Calculated properties

Q: What does PBE+D3(BJ) give for tungsten disulphide in P6₃/mmc?
A: The lattice parameter a is 3.154 Å, the c-axis length is 12.13 Å, the density is 7.882 g/cc, the mean nearest-neighbor separation is 2.407 Å and the avg. distance from S to its 3 NNs is 2.407 Å.
As measured, it has a = 3.154 Å (2H) and a density of 7.6 g/cm³ (hexagonal, 298 K).

Task: estimate the PBE+D3(BJ) result for a 2D form of Bi₂SSe₂ (two layers, parallel, Se over S).
Answer: lattice parameter a 4.079 Å, mean nearest-neighbor separation 2.874 Å, geometric thickness (center to center of the outermost atoms) 16.26 Å and interlayer separation d (center to center) 9.419 Å

Q: What does rev-vdW-DF2 give for a 2D form of GeBi₂Te₄?
A: The lattice parameter a is 4.334 Å, the mean nearest-neighbor separation is 3.038 Å and the geometric thickness (center to center of the outermost atoms) is 11.08 Å.

Task: estimate the DFT-PBE result for IrCoSi₂ in Pmc2₁.
Answer: lattice parameter a 3.025 Å, unit-cell edge length b 6.215 Å, c-axis length 5.491 Å, density 9.889 g/cc, mean nearest-neighbor separation 2.310 Å and avg. distance from Ir to its 12 NNs 2.705 Å

Task: estimate the DFT-PBE result for MoGeSi in I4mm.
Answer: lattice parameter a 3.277 Å, c-axis length 8.083 Å, density 7.522 g/cc, mean nearest-neighbor separation 2.638 Å and avg. distance from Mo to its 10 NNs 2.678 Å

Task: estimate the PBE+D3(BJ) result for a sheet of TiSeTe (two layers, parallel, Se over Se).
Answer: lattice parameter a 3.575 Å, mean nearest-neighbor separation 2.609 Å, geometric thickness (center to center of the outermost atoms) 9.576 Å and interlayer separation d (center to center) 6.260 Å

Q: What does DFT-r2SCAN give for chalcopyrite ZGP?
A: The lattice parameter a is 5.447 Å, the c-axis length is 10.73 Å, the density is 4.172 g/cc, the mean nearest-neighbor separation is 2.340 Å and the avg. distance from P to its 4 NNs is 2.347 Å.
Experimentally, ZnGeP2 (I-42d) has a = 5.465, c = 10.771 Å (chalcopyrite) and a density of 4.17 g/cm³ (chalcopyrite).

Q: What does DFT-r2SCAN give for Au₃CuSn₄ in P2/m?
A: The lattice parameter a is 5.456 Å, the unit-cell edge length b is 4.323 Å, the c-axis length is 7.440 Å, the density is 10.69 g/cc, the mean nearest-neighbor separation is 2.743 Å and the β (conventional cell) is 90.35 deg.

Q: What does DFT-PBEsol give for CoNiCu in P3m1?
A: The lattice parameter a is 2.462 Å, the c-axis length is 6.103 Å, the density is 9.389 g/cc, the mean nearest-neighbor separation is 2.434 Å and the avg. distance from Co to its 12 NNs is 2.465 Å.

Task: estimate the rev-vdW-DF2 result for a 2D form of GeSc₂Se₂Te₂.
Answer: lattice parameter a 3.964 Å, mean nearest-neighbor separation 2.720 Å and geometric thickness (center to center of the outermost atoms) 10.85 Å

Q: What does PBE+D3(BJ) give for a 2D form of InGaS₂ (two layers, parallel, S over a deeper S)?
A: The lattice parameter a is 3.732 Å, the mean nearest-neighbor separation is 2.446 Å, the geometric thickness (center to center of the outermost atoms) is 12.80 Å and the interlayer separation d (center to center) is 7.868 Å.

Task: estimate the DFT-PBEsol result for In2BiSbS4 in C2/m.
Answer: lattice parameter a 13.87 Å, unit-cell edge length b 4.033 Å, c-axis length 6.983 Å, density 5.937 g/cc, mean nearest-neighbor separation 2.835 Å and β (conventional cell) 99.62 deg